Calculations on the intermetallic Ba2SnBi2(100) surface in P4/mbm (21.0-Å-thick slab) with r2SCAN meta-GGA yield an avg. NN distance rNN of 3.288 angstrom, a vertical distance between the film's topmost and bottommost nuclei of 20.89 angstrom and a minimum nearest-neighbour distance of 2.984 angstrom.

Calculations on a (101)-oriented surface of lanthanum chromium nitride (La3Cr2N6) in I4/mmm (11.2-Å-thick slab) with DFT (PBEsol) yield an avg. NN distance rNN of 2.030 angstrom, a vertical distance between the film's topmost and bottommost nuclei of 10.79 angstrom and a minimum nearest-neighbour distance of 1.672 angstrom.

With r2SCAN meta-GGA, we obtain for the CaPdBN(100) surface in P4/nmm (5.6-Å-thick slab) an avg. NN distance rNN of 1.818 angstrom, a vertical distance between the film's topmost and bottommost nuclei of 3.866 angstrom and a minimum nearest-neighbour distance of 1.326 angstrom.

Calculations on the K2YO6I(110) surface in Fm-3m (8.7-Å-thick slab) with HSE06 hybrid DFT yield an avg. NN distance rNN of 2.049 angstrom, a vertical distance between the film's topmost and bottommost nuclei of 8.369 angstrom and a minimum nearest-neighbour distance of 1.793 angstrom.

Calculations on a (010)-oriented surface of barium magnesium fluoride (BaMgF4) in Cmcm (14.4-Å-thick slab) with HSE06 hybrid DFT yield an avg. NN distance rNN of 2.076 angstrom, a vertical distance between the film's topmost and bottommost nuclei of 12.47 angstrom and a minimum nearest-neighbour distance of 1.922 angstrom.

Calculations on the Tl2CdGeSe4(001) surface in I-42m (16.7-Å-thick slab) with r2SCAN meta-GGA yield an avg. NN distance rNN of 2.641 angstrom, a vertical distance between the film's topmost and bottommost nuclei of 16.42 angstrom and a minimum nearest-neighbour distance of 2.332 angstrom.

With r2SCAN meta-GGA, we obtain for the intermetallic TiAl(10-11) surface in R-3m (10.0-Å-thick slab) an avg. NN distance rNN of 2.727 angstrom, a vertical distance between the film's topmost and bottommost nuclei of 8.619 angstrom and a minimum nearest-neighbour distance of 2.658 angstrom.

With r2SCAN meta-GGA, we obtain for the (010) surface of Zr2TiC2 in C2/m (9.3 Å film) an avg. NN distance rNN of 2.166 angstrom, a vertical distance between the film's topmost and bottommost nuclei of 7.099 angstrom and a minimum nearest-neighbour distance of 2.065 angstrom.